[PBEsol on HSE06 geometries] diamond cubic Si (Fd-3m), As on Si's site next to Se on Si's site, charge 0, spin 1/2, about C3v symmetry, nucleus: Se with 3 Si at 2.41 Å, part of the defect, 2.41 Å from the atom with the most spin (remark: probably depends on the cell's size; the isotropic part lacks core polarization; in a test radical the isotropic part was over 25% off the all-electron value): ⁷⁷Se isotropic hyperfine constant a_iso = 688 MHz, anisotropic ⁷⁷Se hyperfine coupling constant b (A∥ = a + 2b) = 7.27 MHz